| Formula | Space group | Theory | Debye temperature from elastic wave velocities [K] |
|---|---|---|---|
| GeSi3C3Sn | No. 8 | SevenNet-0 (machine-learned potential) | 499.8 |
| FrAgO2 | No. 63 | PBEsol | 150.1 |
| Zn2SeTe | No. 166 | PBEsol | 262.1 |
| Ta4CuAu2 | Cmmm | HSE06 | 321.4 |
| MgSc2Au | No. 225 | PBEsol | 279.2 |
| RaPtBr6 | R-3m | PBEsol | 129.7 |
| In3AlPNSb2 | No. 6 | MACE-MPA-0 (machine-learned potential) | 219.8 |
| NiTiAl2 | No. 156 | HSE06 | 335.1 |
| Ca2BiI | R-3m | r²SCAN | 176.1 |
| InGaPSb | No. 17 | PET-OMAD-S (machine-learned potential) | 250.2 |
| BaHCl2 | No. 10 | PET-OMat-S (machine-learned potential) | 194.0 |
| Lu2In2GaN5 | No. 166 | PBEsol | 417.8 |
| Y2AsSe | No. 59 | r²SCAN | 348.4 |
| Y2PtAg | No. 123 | PBEsol | 223.6 |
| Sn2Ge3Si3 | No. 160 | PBEsol | 339.8 |
| Hf2CuIn | No. 123 | HISS | 229.8 |
| HgZnS2 | Pmn21 | PBEsol | 232.2 |
| AuRhO2 | P63/mmc | PBEsol | 307.9 |
| Rb2H2S | No. 15 | PBEsol | 189.6 |
| HfMoTi2Si4 | No. 6 | PBEsol | 513.7 |
| Hf2Nb2CN3 | No. 47 | PBEsol | 590.7 |
| Sc3AlO | Cmmm | PBEsol | 563.4 |
| TaNb2Co2Mo | Cmmm | SG4 | 345.5 |
| CsKH2 | No. 160 | PBEsol | 188.7 |
| Ca3ZnO4 | Pm-3m | PET-OMAD-S (machine-learned potential) | 609.8 |
| RhPt5 | No. 65 | PBEsol | 281.2 |
| Ta2Ru | No. 139 | PBEsol | 296.7 |
| HfRhNiZn | No. 119 | PBEsol | 319.0 |
| La2Pd3 | Immm | r²SCAN | 149.5 |
| CsTlCu2Cl4 | I222 | PBEsol | 88.85 |
| CsBe4As3 | No. 123 | PBEsol | 356.7 |
| Pb6S5 | No. 12 | PBEsol | 172.9 |